{"compound": "transition state for P diffusion into Al-terminated Al3Ta(110)", "system": "1.4 P atoms/nm², between its most stable site on the surface and that 2.15 to 5 Å deep", "method": "rev-vdW-DF2", "remark": "the saddle leads to a state with a displaced host atom", "ν⊥(P) (lower of two modes perpendicular to the path, fixed host) [cm^-1]": 244, "P local vibrational mode (LVM) frequency, higher of two normal to the migration path, host frozen [cm^-1]": 409}
{"compound": "subsurface interstitial P under the Ni-terminated δ-Ni2Si(100) surface", "system": "axes b < a < c, 1.9 P atoms/nm², most stable site up to 2.15 Å deep", "method": "rev-vdW-DF2", "remark": "a host atom moved far off its site", "ν_min(P) (lowest of 3 modes, fixed host) [cm^-1]": 256, "P local vibrational mode (LVM) frequency, middle of three, host frozen [cm^-1]": 332, "highest of three vibrational eigenfrequencies with only the P atom free to move [cm^-1]": 338}
{"compound": "atomic P on the Si-terminated C54-TiSi2(111) surface", "system": "axes a < b < c, 1.5 P atoms/nm², most stable site", "method": "rev-vdW-DF2", "remark": "the clean surface is partly reconstructed", "ν_min(P) (lowest of 3 modes, fixed host) [cm^-1]": 128, "P local vibrational mode (LVM) frequency, middle of three, host frozen [cm^-1]": 262, "highest of three vibrational eigenfrequencies with only the P atom free to move [cm^-1]": 306}
{"compound": "atomic P on the Al-terminated γ-TiAl(110) surface", "system": "indices of the four-atom cell, 1.5 P atoms/nm², most stable site", "method": "rev-vdW-DF2", "ν_min(P) (lowest of 3 modes, fixed host) [cm^-1]": 72, "P local vibrational mode (LVM) frequency, middle of three, host frozen [cm^-1]": 241, "highest of three vibrational eigenfrequencies with only the P atom free to move [cm^-1]": 319}
{"compound": "subsurface interstitial P under the Al-terminated θ-CuAl2(001) surface", "system": "1.4 P atoms/nm², most stable site 2.15 to 4.3 Å deep", "method": "rev-vdW-DF2", "remark": "a whole plane shifted sideways, so it may depend on the slab's size; metastable, as a structure with a displaced host atom lies lower", "ν_min(P) (lowest of 3 modes, fixed host) [cm^-1]": 196, "P local vibrational mode (LVM) frequency, middle of three, host frozen [cm^-1]": 250, "highest of three vibrational eigenfrequencies with only the P atom free to move [cm^-1]": 267}
{"compound": "P/RhAl(110) (Al–Rh-terminated surface)", "system": "phosphorus coverage of 1.3 nm⁻², most stable position", "method": "rev-vdW-DF2", "ν_min(P) (lowest of 3 modes, fixed host) [cm^-1]": 90, "P local vibrational mode (LVM) frequency, middle of three, host frozen [cm^-1]": 271, "highest of three vibrational eigenfrequencies with only the P atom free to move [cm^-1]": 297}
{"compound": "P/NiSi(111) (Ni–Si-terminated surface)", "system": "axes b < a < c, 1.3 P atoms/nm², most stable site", "method": "rev-vdW-DF2", "ν_min(P) (lowest of 3 modes, fixed host) [cm^-1]": 175, "P local vibrational mode (LVM) frequency, middle of three, host frozen [cm^-1]": 236, "highest of three vibrational eigenfrequencies with only the P atom free to move [cm^-1]": 251}
{"compound": "transition state for P diffusion into Si-terminated CoSi2(111)", "system": "P areal density 2.0 × 10¹⁴ cm⁻², lowest-energy subsurface site no deeper than 2.58 Å ↔ lowest-energy site at 2.58–5.16 Å depth", "method": "rev-vdW-DF2", "remark": "a whole plane shifted sideways, so it may depend on the slab's size; the saddle leads to a state with a displaced host atom", "P local vibrational mode (LVM) frequency, higher of two normal to the migration path, host frozen [cm^-1]": 375}
{"compound": "atomic P on the Si-terminated tetragonal MoSi2(112) surface", "system": "phosphorus coverage of 1.2 nm⁻², most stable position", "method": "rev-vdW-DF2", "ν_min(P) (lowest of 3 modes, fixed host) [cm^-1]": 183, "P local vibrational mode (LVM) frequency, middle of three, host frozen [cm^-1]": 300, "highest of three vibrational eigenfrequencies with only the P atom free to move [cm^-1]": 350}